First-principles data

Within PET-OMat-S (machine-learned potential), Ni3In2Sb2 in C2/m is found to have a bulk modulus of 87 GPa. Within optB88-vdW, an arsenic atom occupying a selenium lattice site (AsSe) in ZrSn2S5Se in P3m1 (1 in every 4 substituted) (remark: doubtful: the moment doesn't fit the electron count, so bands are partly filled on this k-mesh) is found to have a net spin moment of the cell of 0.778 μB and a largest spin moment on one atom of 0.171 μB. Within r2SCAN+D3(BJ)-ATM, a neutral vacancy on the silicon sublattice (VSi) in SiSe2 in Ibam (36-atom cell, Se-rich growth conditions) (remark: doubtful: it includes the strain energy of another functional's geometry) is found to have a defect formation energy of 2.54 eV. InGa2AlO6 in Cm was studied in PBEsol, where its volume equals 11.1 Å³ per atom. Within PBEsol, In2AlAs3 in Cm is found to have a highest zone-centre vibration of the computed cell of 341.8 cm⁻¹. A tungsten atom occupying a tantalum lattice site (WTa) in TaNbN2 in P-6m2 (1 in every 8 substituted) was studied in LAK, where its density of states within about 0.4 eV of the Fermi level equals 0.073 states/eV per atom. The (010) surface plane of W3GeSi5 in Fmm2 (film thickness 20.7 Å) was studied in r2SCAN (remark: doubtful: it includes the strain energy of another functional's geometry), where its surface energy equals 2.47 J/m². Within PBE, the (11-20) surface plane of AuNiPdSn in P3m1 (film thickness 8.0 Å) (remark: doubtful) is found to have a density of states within about 0.2 eV of the Fermi level of 0.532 states/eV per atom. Si substituting for Sb (site 2 of 4) in Sb2SeTe2 in Cm (25% Si) was studied in rev-vdW-DF2, where its calculated gap between filled and empty levels equals 0.000 eV. Within r2SCAN, the (010) surface plane of Ga3PAs2 in Imm2 (film thickness 6.0 Å) is found to have an ionization potential of 5.47 eV. Within PBE, the (10-10) surface plane of wurtzite CuI in P63mc (film thickness 3.7 Å) is found to have an ionization potential of 4.66 eV. When CuI (F-43m) is measured, the ionisation energy is 6 eV (photoemission threshold). Within r2SCAN+D3(BJ), a phosphorus atom occupying a selenium lattice site (PSe) in SnWS3Se in P3m1 (1 in every 4 substituted) is found to have a substitution energy of 1.21 eV. Within PBE, a neutral vacancy on the aluminum sublattice (VAl) (site 1 of 2) in InGaAl2O6 in R3 (40-atom supercell) is found to have a mean outward shift of the defect site's first shell of neighbours of 0.219 Å and a largest shift of a host atom of 0.282 Å. Within PBE, Cu2AlInSe4 in I-4 is found to have a shear modulus (Hill average) of 24.62 GPa, a Young's modulus (Hill average) of 64.73 GPa, an energy of mixing from CuInSe2 and CuAlSe2 in the I-42d structure of 4.661 meV/atom, a Poisson's ratio (Hill average) of 0.315, a longitudinal speed of sound in a polycrystal of 4.222 km/s and a transverse speed of sound in a polycrystal of 2.196 km/s. Sc2InN3 in I4/mmm was studied in PET-OMat-S+D3(BJ) (machine-learned potential), where its bulk modulus equals 189 GPa. In2Sc2Cd2O7N in R3m (distant pair) was studied in r2SCAN, where its net spin moment of the cell equals 2 μB and its largest spin moment on one atom equals 0.599 μB. The (110) surface of ZnTe in F-43m (13.1 Å film) was studied in PBE0@PBE, where its calculated smallest direct gap equals 3.058 eV. As measured, bulk ZnTe (sphalerite, F-43m) has a band gap of 2.25 eV (at Γ). Sc3GaO6 in R3 was studied in PBEsol, where its calculated band gap equals 4.29 eV. The (110) surface plane of HfZr2N3 in I4/mmm (film thickness 9.2 Å) was studied in PBE, where its surface energy equals 1.45 J/m². LaY2NbO7 in Cmcm was studied in SevenNet-0+D3(BJ) (machine-learned potential), where its volume equals 13.7 Å³ per atom. Within PBEsol, the (11-20) surface plane of delafossite PtCoO2 (film thickness 8.4 Å) is found to have a density of states within about 0.2 eV of the Fermi level of 0.569 states/eV per atom, a spin polarisation near the Fermi level of -21.94 % and a largest spin moment on one atom of 1.431 μB. Within rigid-ion Morse (force field), Mg4ZnO5 in Immm (remark: without LO-TO splitting) is found to have a top optical phonon of 676 cm⁻¹. A neutral vacancy on the arsenic sublattice (VAs) in SC16 AlAs (32-atom supercell) was studied in r2SCAN, where its largest spin moment on one atom equals 0.061 μB. Ca3Pb in Pm-3m was studied in PBE, where its volume equals 32.8 Å³ per atom. The (0001) surface plane of β-Si3N4 (film thickness 7.3 Å) was studied in HSE06@PBE, where its calculated band gap equals 3.30 eV. In the lab, bulk Si3N4 (γ, spinel, Fd-3m) shows a band gap of 5.05 eV (direct). Within LDA, an aluminum atom occupying a silicon lattice site (AlSi) (next to 4 C) in Si2CGe in P-4m2 (x_Al = 25%) is found to have a density of states within about 0.4 eV of the Fermi level of 0.144 states/eV per atom. Within rev-vdW-DF2, a neutral boron self-interstitial (B_i) in BP in P-6m2 (36-atom supercell) is found to have a largest shift of a host atom of 0.834 Å. TiSiC2 in P3m1 was studied in r2SCAN, where its lattice constant a equals 3.190 Å and its lattice constant c equals 10.62 Å. Within r2SCAN, the (010) surface of TaNbAsP in Pc (4.8 Å film) is found to have a mean distance to the nearest neighbour of 2.518 Å, a distance between the film's outermost nuclei of 4.098 Å and a shortest distance between two atoms of 2.422 Å. Within HSE06@PBE, Cd2SSe in R3m is found to have a calculated band gap of 1.53 eV. Within HSE06, the (11-20) surface plane of Cu2InScO4 in P-3m1 (film thickness 6.5 Å) is found to have a calculated band gap of 1.83 eV. Within PBEsol, a strontium atom occupying a barium lattice site (SrBa) in BaHgPb in C2/m (x_Sr = 25%) is found to have a lattice constant a of 11.97 Å, a lattice constant b of 5.197 Å, a lattice constant c of 8.346 Å, a mean distance from the doped site to its 16 nearest neighbours of 3.821 Å and a change in volume per atom of -1.650 %.